Calculations on orthorhombic NbWCoCu intermetallic (Pmm2) with MS-B86bl (remark: doubtful: it includes the strain energy of another functional's geometry) yield a formation energy of 0.13 eV/atom.
Calculations on monoclinic ordered WGe0.5Si1.5 (Cm) with LDA (remark: doubtful: it includes the strain energy of another functional's geometry) yield a formation energy of -0.31 eV/atom.
With optB86b-vdW, we obtain for orthorhombic Ga6AlAsSb6 (Imm2) (remark: doubtful: it includes the strain energy of another functional's geometry) a formation energy of -0.15 eV/atom.
Calculations on Ti2InAl (P4/mmm) with AM05 yield a formation energy of -0.32 eV/atom.
Calculations on RbIn2GaI4 (P2/m) with r2SCAN yield a formation energy of -0.86 eV/atom.
Calculations on tetragonal SrMoNO2 (P4/mmm) with PBEsol yield a formation energy of -2.00 eV/atom.
With SevenNet-0 (machine-learned potential), we obtain for cubic VReFe4 intermetallic (F-43m) a formation energy of -0.20 eV/atom.
With PET-OMat-S (machine-learned potential), we obtain for trigonal PbHg5S2Te4 (P3m1) a formation energy of -0.12 eV/atom.
With PET-OMat-S (machine-learned potential), we obtain for monoclinic FeCoPd4Cu10 intermetallic (C2/m) a formation energy of 0.05 eV/atom.
Calculations on PbZrN2 (R-3m) with RPA@r²SCAN yield a formation energy of -0.67 eV/atom.
With PET-OMat-S (machine-learned potential), we obtain for trigonal PtAgCu2Al6 intermetallic (P3m1) a formation energy of -0.34 eV/atom.
Calculations on monoclinic Pb3As2O8 (C2/m) with TM (remark: doubtful: it includes the strain energy of another functional's geometry) yield a formation energy of -1.41 eV/atom. Experiment gives Pb3As2O8 (P21/c) a formation enthalpy of -1780.2 kJ/mol (298 K).